AlCo2Ga (space group P4/mmm), +1.6% biaxial strain in the (100) plane, other dimensions held by PET-MAD-S 1.6 (machine-learned potential) -> energy relative to the unstrained cell 7.019 meV/atom, mean in-plane stress, positive in tension 6.018 GPa
orthorhombic tridymite (O2Si) (space group C222_1), +2% uniaxial strain along [010], other dimensions held by PET-OMat-S (machine-learned potential) -> energy relative to the unstrained cell 1.528 meV/atom, uniaxial stress, positive in tension 1.544 GPa
zinc-blende SiGe (space group F-43m), -1% biaxial strain in the (001) plane by Tersoff (force field) -> energy relative to the unstrained cell 2.066 meV/atom, mean in-plane stress, positive in tension -1.570 GPa
Ga5InN6 (space group P31m), +2% biaxial strain in the (10-10) plane, other dimensions held by PET-MAD-S 1.6+D3(BJ) (machine-learned potential) -> energy relative to the unstrained cell 12.68 meV/atom, mean in-plane stress, positive in tension 8.134 GPa
CGe3Si3Sn (space group Cm), -2.25% biaxial strain in the (001) plane, other dimensions held by MACE-MPA-0 (machine-learned potential) -> energy relative to the unstrained cell 9.512 meV/atom, mean in-plane stress, positive in tension -3.841 GPa
BrIPb (space group R3m), -1.2% biaxial strain in the (0001) plane by rev-vdW-DF2 -> energy relative to the unstrained cell 0.981 meV/atom, mean in-plane stress, positive in tension -0.323 GPa
InS4SnTa2 (space group P-6m2), +1.5% uniaxial strain along [0001] by PET-OMat-S (machine-learned potential) -> energy relative to the unstrained cell 1.740 meV/atom, uniaxial stress, positive in tension 1.648 GPa
LiCa3MgB3N6 (space group R-3m), +1.2% biaxial strain in the (0001) plane by r2SCAN meta-GGA -> energy relative to the unstrained cell 2.339 meV/atom, mean in-plane stress, positive in tension 2.559 GPa
Mo2S3Se (space group Imm2), -1.5% biaxial strain in the (001) plane by GFN1-xTB (tight binding) (remark: doubtful: it relaxed to a cell whose proportions differ from the given one's by over 8%) -> energy relative to the unstrained cell 3.086 meV/atom, mean in-plane stress, positive in tension -1.865 GPa
CuO4V (space group Imma), +2% uniaxial strain along [001] by r2SCAN meta-GGA -> energy relative to the unstrained cell 0.465 meV/atom, uniaxial stress, positive in tension 1.134 GPa
B5N2P3 (space group Imm2), +2% biaxial strain in the (010) plane by GFN1-xTB (tight binding) -> energy relative to the unstrained cell 11.73 meV/atom, mean in-plane stress, positive in tension 9.677 GPa
HfSi4Ti (space group Amm2), +1.2% uniaxial strain along [100] by PET-OMat-S (machine-learned potential) -> energy relative to the unstrained cell 1.417 meV/atom, uniaxial stress, positive in tension 2.422 GPa
Bi2NiRu (space group P-3m1), -0.8% biaxial strain in the (0001) plane by MACE-MPA-0 (machine-learned potential) -> energy relative to the unstrained cell 0.984 meV/atom, mean in-plane stress, positive in tension -0.980 GPa
Fe5B2Si (space group I4/mcm), -2.4% biaxial strain in the (001) plane by PET-OMat-S (machine-learned potential) -> energy relative to the unstrained cell 11.80 meV/atom, mean in-plane stress, positive in tension -8.153 GPa
Mo5Nb2 (space group Fmmm), -1% uniaxial strain along [100] by CHGNet 0.3.0 (machine-learned potential) -> energy relative to the unstrained cell 0.690 meV/atom, uniaxial stress, positive in tension -1.308 GPa
Ca3La3Sn2 (space group Pmmm), -4.5% biaxial strain in the (001) plane, other dimensions held by PET-MAD-S 1.6 (machine-learned potential) -> energy relative to the unstrained cell 41.28 meV/atom, mean in-plane stress, positive in tension -5.141 GPa
BiLiO7V2 (space group C2), +0.8% uniaxial strain along [001] by MACE-MPA-0 (machine-learned potential) -> energy relative to the unstrained cell 0.193 meV/atom, uniaxial stress, positive in tension 0.529 GPa
wurtzite AlN (space group P63mc), -2.4% biaxial strain in the (10-10) plane, other dimensions held by PET-MAD-S 1.6 (machine-learned potential) -> energy relative to the unstrained cell 18.36 meV/atom, mean in-plane stress, positive in tension -12.46 GPa
CaCdO2 (space group P4/mmm), +3.6% biaxial strain in the (001) plane by DFT-LDA -> energy relative to the unstrained cell 24.45 meV/atom, mean in-plane stress, positive in tension 7.955 GPa
Zr3GeO8 (space group Immm), +2% uniaxial strain along [010], other dimensions held by rigid-ion Morse (force field) -> energy relative to the unstrained cell 7.467 meV/atom, uniaxial stress, positive in tension 9.699 GPa
GeSe, freestanding sheet, +6% uniaxial strain along a shortest lattice vector, other dimensions held by DFT (PBEsol) -> energy relative to the unstrained cell 23.30 meV/atom, uniaxial stress, positive in tension 2.892 N/m
RbBSe3 (space group P21/c), -0.8% biaxial strain in the (100) plane by PET-OMAD-S (machine-learned potential) -> energy relative to the unstrained cell 0.362 meV/atom, mean in-plane stress, positive in tension -0.302 GPa
NiRb2Te2 (space group Immm), +1.5% shear strain between [100] and [010] by DFT-LDA -> energy relative to the unstrained cell 0.445 meV/atom, shear stress 0.302 GPa
Al2Ga2PSb3 (space group P3m1), -1.5% biaxial strain in the (0001) plane by TPSS (remark: doubtful: it includes the strain energy of another functional's geometry) -> energy relative to the unstrained cell 9.686 meV/atom